Computed values

alpha-aluminum oxide in R-3c, #167, W_i center, μ_tot(q = +6) = 0 μB, μ_tot(q = +5) = 1 μB, q = +5 in a metastable atomic configuration by HISS (remark: the same atoms are lower as another defect; one charge is never the lowest (negative U); an unsure charge correction; this method missed its lab check) → transition level ε(+5/+6) measured from the VBM 0.65 eV, transition level ε(+5/+6) measured down from the CBM 8.79 eV
4H-SiC in P63mc, Be on Si's site next to Mg on Si's site, on the quasi-cubic site of Si and the quasi-cubic site of Si, net spin 0 μB at charge -2 and 1 μB at charge -3, in a metastable form at charge -3 by DFT-r2SCAN (remark: the spin is unsure; the pair isn't bound at some charges; this method missed its lab check) → transition level ε(-3/-2) measured from the VBM 1.24 eV, transition level ε(-3/-2) measured down from the CBM 1.36 eV
cubic ordered AlSb0.75As0.25 in P-43m, #215, F_As center, chemically ordered alloy by r2SCAN+rVV10 with HSE06 band edges (remark: a charge may not be stable; spin-orbit coupling matters here, and is left out) → transition level ε(-2/0) measured from the VBM 1.24 eV, transition level ε(-2/0) measured down from the CBM 0.18 eV
m-zirconium dioxide, N_i center, total magnetization (μB): 0 for q = +3, 1 for q = +2 by DFT-r2SCAN (remark: this method missed its lab check) → transition level ε(+2/+3) measured from the VBM 0.47 eV, transition level ε(+2/+3) measured down from the CBM 3.69 eV
freestanding monolayer 2H-MoS2 with OH2 at the S site by rev-vdW-DF2 (remark: the same atoms are lower as another defect; such values missed their lab check) → transition level ε(-1/0) measured from the VBM 2.08 eV, transition level ε(-1/0) measured down from the CBM -0.35 eV, ε(0/-1) − E_vac -4.08 eV
monoclinic hafnia in P21/c, #14, Si_Hf–V_O complex, 3-coordinate O site, mean O–Hf bond length 2.08 Å, spin-only moments 0 μB (charge 0) and 1 μB (charge -1) by DFT-r2SCAN (remark: this method missed its lab check) → transition level ε(-1/0) measured from the VBM 3.68 eV, transition level ε(-1/0) measured down from the CBM 0.91 eV
diamond cubic Si in Fd-3m, Ga on Si's site next to Se on Si's site, net spin 0 μB at charge +1 and 1 μB at charge 0 by DD-r2SCAN → transition level ε(0/+1) measured from the VBM 0.89 eV, transition level ε(0/+1) measured down from the CBM 0.25 eV
rock-salt lead selenide in Fm-3m, #225, Li_i center by DD-RSH-CAM + a hydrogenic model with r2SCAN's band mass (remark: a lower state may be missing; spin-orbit coupling matters here, and is left out; this method missed its lab check) → transition level ε(0/+1) measured from the VBM 0.54 eV, transition level ε(0/+1) measured down from the CBM 0.00 eV
alpha-quartz SiO2 in P3221, S on O's site next to Sn on Si's site, in its lowest form at each charge by DD-r2SCAN (remark: not checked against measurements) → transition level ε(-1/0) measured from the VBM 7.96 eV, pressure derivative of the (0/-1) level position above the valence-band maximum 78 meV/GPa, linear pressure coefficient of E_CBM − ε(0/-1) 51 meV/GPa
HfZrO4 in Pc, Sc on Hf's site next to a vacancy of O, on the O site with 2 Hf + 2 Zr neighbours at a mean 2.19 Å, net spin 0 μB at charge -1 and 1 μB at charge -2 by DFT-r2SCAN (remark: the pair isn't bound at some charges; this method missed its lab check) → transition level ε(-2/-1) measured from the VBM 4.45 eV, transition level ε(-2/-1) measured down from the CBM 0.02 eV
zinc oxide, Ru_Zn center by DD-RSH-CAM (remark: less sure for a partly filled d or f shell; a charge may not be stable; the host's gap may be too wide) → transition level ε(+1/+2) measured from the VBM 2.51 eV, transition level ε(+1/+2) measured down from the CBM 1.43 eV
cubic scandia, V_O center, total magnetization (μB): 0 for q = +2, 1 for q = +1 by DFT-HSE06 → transition level ε(+1/+2) measured from the VBM 3.44 eV, transition level ε(+1/+2) measured down from the CBM 2.27 eV
gallium phosphide, Rh_Ga center, lowest-energy structure taken separately for each charge by DFT-r2SCAN (remark: the spin is unsure; not checked against measurements) → transition level ε(-1/0) measured from the VBM 0.74 eV, pressure derivative of the (0/-1) level position above the valence-band maximum 17 meV/GPa, linear pressure coefficient of E_CBM − ε(0/-1) -36 meV/GPa
h-BN in P63/mmc, N on B's site, net spin 1 μB at charge +1 and 0 μB at charge 0 by DFT-r2SCAN (remark: this method missed its lab check) → transition level ε(0/+1) measured from the VBM 1.46 eV, transition level ε(0/+1) measured down from the CBM 3.33 eV
Zn4SeS3 in P-43m, interstitial Ta, an ordered alloy by DD-RSH-CAM (remark: a lower state may be missing; spin-orbit coupling matters here, and is left out; less sure for a partly filled d or f shell; this method missed its lab check) → transition level ε(+2/+3) measured from the VBM 0.95 eV, transition level ε(+2/+3) measured down from the CBM 2.76 eV, transition level ε(+1/+2) measured from the VBM 2.78 eV, transition level ε(+1/+2) measured down from the CBM 0.93 eV, transition level ε(-1/+1) measured from the VBM 3.22 eV, transition level ε(-1/+1) measured down from the CBM 0.49 eV
cristobalite-like germanium diselenide in I-42d, #122, Ir_Ge center by DD-RSH-CAM (remark: spin-orbit coupling matters here, and is left out; less sure for a partly filled d or f shell; the carriers may be the host's own) → transition level ε(-3/-1) measured from the VBM 2.24 eV, transition level ε(-3/-1) measured down from the CBM 0.61 eV
cubic diamond (carbon), Na_C center, total magnetization (μB): 3 for q = 0, 2 for q = -1 by DFT-r2SCAN (remark: the spin is unsure; this method missed its lab check) → transition level ε(-1/0) measured from the VBM 2.79 eV, transition level ε(-1/0) measured down from the CBM 1.57 eV
anatase titanium dioxide, Ni_Ti center, total magnetization (μB): 1 for q = -1, 2 for q = -2 by DFT-r2SCAN (remark: this method missed its lab check) → transition level ε(-2/-1) measured from the VBM 1.29 eV, transition level ε(-2/-1) measured down from the CBM 1.23 eV
N-for-O substitution in amorphous Ga-Zn oxide with 5 Ga to every 1 Zn, mean of the values at the individual sites by DFT-r2SCAN (remark: a learned potential made the glass; not checked against measurements, and a related check on crystals missed) → transition level ε(-1/+1) measured from the VBM 0.90 eV
tetragonal ordered Mg0.5Zn0.5Se in P-4m2, #115, Ge_Zn center, chemically ordered alloy by DD-RSH-CAM (remark: a charge may not be stable) → transition level ε(+1/+2) measured from the VBM 1.79 eV, transition level ε(+1/+2) measured down from the CBM 1.96 eV, transition level ε(0/+1) measured from the VBM 1.99 eV, transition level ε(0/+1) measured down from the CBM 1.76 eV
rhombohedral perovskite LAO, F_O–Mg_Al complex, lowest-energy structure taken separately for each charge by DFT-HSE06 (remark: not checked against measurements) → transition level ε(+1/+2) measured from the VBM 0.09 eV
trigonal lithium niobate, Sn_Nb center by G₀W₀@r2SCAN + r2SCAN relaxation energies (remark: a charge may not be stable; the host's gap is unsure; the carriers probably lie mostly on the host's atoms; not converged with the cell's size; not checked against measurements) → transition level ε(+1/+2) measured from the VBM 0.59 eV
Ru atom inserted into amorphous AlN, cell average, taking the minimum-energy configuration from each cell by HSE06 on r2SCAN geometries (remark: not checked against measurements; a learned potential made the glass; charge or spin leaves the guest in some cells) → transition level ε(+2/+3) measured from the VBM 0.56 eV
β-silicon nitride, C_Si–Ge_Si complex, μ_tot(q = +1) = 1 μB, μ_tot(q = 0) = 0 μB, q = 0 in a metastable atomic configuration by HISS (remark: this method missed its lab check) → transition level ε(0/+1) measured from the VBM 1.17 eV, transition level ε(0/+1) measured down from the CBM 5.46 eV
cubic ordered In0.75Al0.25As in P-43m, #215, Au_Al center, chemically ordered alloy by DD-RSH-CAM (remark: spin-orbit coupling matters here, and is left out; may be too deep; less sure for a partly filled d or f shell) → transition level ε(-2/-1) measured from the VBM 0.81 eV, transition level ε(-2/-1) measured down from the CBM 0.35 eV
hafnon (hafnium silicate), Si_Hf–V_Hf complex, lowest-energy structure taken separately for each charge by DFT-HSE06 (remark: not checked against measurements) → transition level ε(-1/0) measured from the VBM 1.24 eV, pressure derivative of the (0/-1) level position above the valence-band maximum 8 meV/GPa, linear pressure coefficient of E_CBM − ε(0/-1) 16 meV/GPa
an adatom of Co on free-standing monolayer 1T-HfS2 by r2SCAN+rVV10+SOC (remark: such values missed their lab check) → transition level ε(+1/+2) measured from the VBM -0.44 eV, transition level ε(+1/+2) measured down from the CBM 2.00 eV, ε(+2/+1) − E_vac -7.08 eV
ScAl7N8 in Cm, Ir on Sc's site, an ordered alloy by DFT-HSE06 (remark: spin-orbit coupling matters here, and is left out; less sure for a partly filled d or f shell; the host's gap may be too narrow) → transition level ε(+1/+2) measured from the VBM 1.87 eV, transition level ε(+1/+2) measured down from the CBM 3.47 eV, transition level ε(0/+1) measured from the VBM 2.60 eV, transition level ε(0/+1) measured down from the CBM 2.74 eV, transition level ε(-1/0) measured from the VBM 3.31 eV, transition level ε(-1/0) measured down from the CBM 2.04 eV
hexagonal La2O3 in P-3m1, N on O's site next to Zr on La's site, in its lowest form at each charge by DFT-r2SCAN (remark: its two charges lie on unlike sites or axes; not checked against measurements) → transition level ε(-2/0) measured from the VBM 4.16 eV, pressure derivative of the (0/-2) level position above the valence-band maximum 13 meV/GPa, linear pressure coefficient of E_CBM − ε(0/-2) -11 meV/GPa
B1 lead(II) sulfide, Br_S center by HSE06 + a hydrogenic model with r2SCAN's band mass (remark: spin-orbit coupling matters here, and is left out; this method missed its lab check) → transition level ε(0/+1) measured from the VBM 0.80 eV, transition level ε(0/+1) measured down from the CBM 0.00 eV
aluminum nitride, Os_Al center, total magnetization (μB): 2 for q = +3, 1 for q = +2 by DFT-HSE06 → transition level ε(+2/+3) measured from the VBM 0.51 eV, transition level ε(+2/+3) measured down from the CBM 5.09 eV
La_Mo point defect in suspended monolayer 2H-MoTe2 by r2SCAN+rVV10 (remark: such values missed their lab check) → transition level ε(0/+1) measured from the VBM -0.23 eV, transition level ε(0/+1) measured down from the CBM 1.41 eV, ε(+1/0) − E_vac -5.31 eV, transition level ε(-1/0) measured from the VBM 0.59 eV, transition level ε(-1/0) measured down from the CBM 0.58 eV, ε(0/-1) − E_vac -4.48 eV